{"formula": "Ag2FeScO4 (silver iron scandium oxide)", "sg": "P-3m1, #164", "case": "at 600 K", "xc": "r2SCAN+U", "single-grain lattice thermal conductivity κ_l (a axis, 100 nm grain) [W/m-K]": 6.1, "grain-interior phonon thermal conductivity parallel to b at 100 nm grain size [W/m-K]": 6.1, "lattice thermal conductivity κ_L of an individual 100 nm crystallite along the c axis [W/m-K]": 6.7}
{"formula": "ordered ZrTe0.5S1.5", "sg": "C2/m, #12", "case": "at 600 K", "xc": "r2SCAN+rVV10", "single-grain lattice thermal conductivity κ_l (a axis, 100 nm grain) [W/m-K]": 0.75, "grain-interior phonon thermal conductivity parallel to b at 100 nm grain size [W/m-K]": 3.2, "lattice thermal conductivity κ_L of an individual 100 nm crystallite along the c axis [W/m-K]": 2.0}
{"formula": "La1 Ni1 O6 Te1", "sg": "C2, #5", "case": "at 300 K", "xc": "r2SCAN+U", "single-grain lattice thermal conductivity κ_l (a axis, 100 nm grain) [W/m-K]": 4.7, "grain-interior phonon thermal conductivity parallel to b at 100 nm grain size [W/m-K]": 4.5, "lattice thermal conductivity κ_L of an individual 100 nm crystallite along the c axis [W/m-K]": 4.2}
{"formula": "γ-Na2BeF4", "sg": "Pnma, #62", "case": "at 300 K", "xc": "r²SCAN", "single-grain lattice thermal conductivity κ_l (a axis, 100 nm grain) [W/m-K]": 1.6, "grain-interior phonon thermal conductivity parallel to b at 100 nm grain size [W/m-K]": 2.5, "lattice thermal conductivity κ_L of an individual 100 nm crystallite along the c axis [W/m-K]": 2.7}
{"formula": "As1 Ga1 S3 Se1", "sg": "P1, #1", "case": "at 600 K", "xc": "r2SCAN+rVV10", "single-grain lattice thermal conductivity κ_l (a axis, 100 nm grain) [W/m-K]": 1.2, "grain-interior phonon thermal conductivity parallel to b at 100 nm grain size [W/m-K]": 1.2, "lattice thermal conductivity κ_L of an individual 100 nm crystallite along the c axis [W/m-K]": 1.5}
{"formula": "B1 Cu2 Ga1 Se4", "sg": "I-4, #82", "case": "at 600 K", "xc": "r²SCAN", "single-grain lattice thermal conductivity κ_l (a axis, 100 nm grain) [W/m-K]": 1.6, "grain-interior phonon thermal conductivity parallel to b at 100 nm grain size [W/m-K]": 1.6, "lattice thermal conductivity κ_L of an individual 100 nm crystallite along the c axis [W/m-K]": 1.6}
{"formula": "Ga1 I3 O9", "sg": "P6_3, #173", "case": "at 600 K", "xc": "r²SCAN", "single-grain lattice thermal conductivity κ_l (a axis, 100 nm grain) [W/m-K]": 1.0, "grain-interior phonon thermal conductivity parallel to b at 100 nm grain size [W/m-K]": 1.0, "lattice thermal conductivity κ_L of an individual 100 nm crystallite along the c axis [W/m-K]": 0.93}
{"formula": "CaLaGaO4", "sg": "Pnma", "case": "at 300 K", "xc": "r²SCAN", "single-grain lattice thermal conductivity κ_l (a axis, 100 nm grain) [W/m-K]": 2.9, "grain-interior phonon thermal conductivity parallel to b at 100 nm grain size [W/m-K]": 5.2, "lattice thermal conductivity κ_L of an individual 100 nm crystallite along the c axis [W/m-K]": 3.9}